Within anisotropic Eliashberg theory in r²SCAN, Zr<sub>6</sub>ON<sub>2</sub> (Pnnm) is found to have a superconducting temperature by anisotropic Eliashberg theory in r2SCAN of 5.0 K.
Cu<sub>2</sub>Zn<sub>3</sub>(AsO<sub>4</sub>)<sub>4</sub> (P1) was studied in r²SCAN+U, where its share of the heat-carrying phonons' scattering that is by four-phonon collisions at 300 K by the Boltzmann equation in r2SCAN+U equals 19.8 %.
Within PBEsol, from the optical spectrum, HfNbN (P4/nmm) (wavelength: 555, thickness: 200) is found to have a plasma energy of the free electrons of 4.84 eV.
The (001) surface of La2SiO5 (C2/c) was studied in r²SCAN+rVV10, where its surface energy equals 1.15 J/m2.
The (11-20) surface of ScCu3Al2 (P63/mmc) was studied in r2SCAN meta-GGA, where its surface energy equals 1.52 J/m2.
the (110) Ba<sub>2</sub>ZnSe<sub>3</sub> surface (Pnma) was studied in r²SCAN+rVV10, where its surface energy equals 0.63 J/m2.
Within r2SCAN meta-GGA, YCu4Zn2 (I4/mmm) is found to have a shear modulus of 42 GPa and a Young's modulus of 111 GPa.
güggenite (Cu<sub>2</sub>MgO<sub>3</sub>) was studied in r²SCAN+U, where its free path beyond which half of the heat is carried at 300 K by the Boltzmann equation in r2SCAN+U equals 94.2 nm and its share of the heat-carrying phonons' scattering that is by four-phonon collisions at 300 K by the Boltzmann equation in r2SCAN+U equals 7.0 %.
Ti<sub>4</sub>CO<sub>5</sub> (C2/m) (wavelength: 633, thickness: 10) was studied in DFT (PBEsol), where its yellowness b* equals -8, its chroma C* equals 9, its share of sunlight that a flat surface absorbs equals 65 %, its transmittance of daylight through a film 10 nm thick equals 67 %, its width of the hyperbolic range of photon energy equals 0.00 eV and its contrast of the reflectance between polarisations at 633 nm equals 9 points.
Within DFT (PBEsol), LuCo<sub>3</sub>Be<sub>2</sub> (P6/mmm) is found to have a volume of 11.5 Å³/atom.
Ba<sub>5</sub>Sb<sub>3</sub>O (I4/mcm) was studied in r²SCAN+rVV10, where its largest atomic moment equals 0.23 μB, its magnetisation equals 0.00 T and its lead of parallel spins over the best other order equals -6 meV per magnetic atom.
WMo<sub>2</sub>MnB<sub>4</sub> (Amm2) was studied in r2SCAN meta-GGA, where its bulk modulus equals 292 GPa.
Within r²SCAN+U, Sc4GeTe4 (C2/m) is found to have a density of 5.21 g/cm³, an energy above competing phases of 4 meV/atom and a states at Fermi level of 0.07 per eV per atom.
the (001) Ca<sub>4</sub>Ti<sub>3</sub>O<sub>10</sub> surface (Pbca) was studied in r²SCAN+rVV10, where its ionization energy equals 4.62 eV.
Within a fit to the RPA's screening (on r²SCAN's bands), AgGaSnS<sub>4</sub> (I-4) is found to have an inverse range of the screening of 1.23 Å⁻¹.
Within r2SCAN meta-GGA, MgGa<sub>2</sub>GeN<sub>4</sub> (I-42m) is found to have a bulk modulus of 181 GPa.
Within r2SCAN meta-GGA, Al4Sb3As (I-42m) (temperature: 300) is found to have a lattice thermal conductivity along c at 300 K by the Boltzmann equation in r2SCAN of 38.10 W/(m K).
Within r2SCAN meta-GGA, the (10-12) surface of La2GdO3 (P-3m1) is found to have a surface energy of 0.89 J/m2.
Ag2MoO4 (Fd-3m) was studied in r2SCAN meta-GGA, where its formation energy equals -1.31 eV/atom. Experiment gives it a formation enthalpy of -200.5 kcal/mol (298 K).
the (100) BaMo<sub>3</sub>O<sub>10</sub> surface (P2<sub>1</sub>/c) was studied in r2SCAN meta-GGA, where its surface energy equals 0.22 J/m2.
Within r2SCAN meta-GGA, monazite-type BiPO<sub>4</sub> (P2<sub>1</sub>/c) is found to have a lattice thermal conductivity along a at 300 K by the Boltzmann equation in r2SCAN of 1.74 W/(m K), a lattice thermal conductivity along b at 300 K by the Boltzmann equation in r2SCAN of 1.38 W/(m K), a lattice thermal conductivity along c at 300 K by the Boltzmann equation in r2SCAN of 1.60 W/(m K), a free path beyond which half of the heat is carried at 300 K by the Boltzmann equation in r2SCAN of 2.8 nm, a mean lattice thermal conductivity with one isotope of each element at 300 K by the Boltzmann equation in r2SCAN of 1.47 W/(m K) and a share of the heat-carrying phonons' scattering that is by four-phonon collisions at 300 K by the Boltzmann equation in r2SCAN of 15.4 %.
Within r2SCAN meta-GGA, the (112) ScRhSi<sub>2</sub> surface (Pnma) is found to have a work function of 4.35 eV.
the (310) Y<sub>2</sub>MgTe<sub>4</sub> surface (Fd-3m) was studied in r2SCAN meta-GGA, where its surface energy equals 0.50 J/m2.
Within r2SCAN meta-GGA, inverse Heusler Fe<sub>2</sub>CoSi is found to have a ratio of the second-greatest to the greatest of the three principal plasma energies of 1, a share of sunlight that a flat surface absorbs of 43 %, a transmittance of daylight through a film 10 nm thick of 14 %, a plasmonic quality −ε1/ε2 at 633 nm of 0.00, a reflectance at 633 nm of 61 % and a contrast of the reflectance between polarisations at 633 nm of 0 points.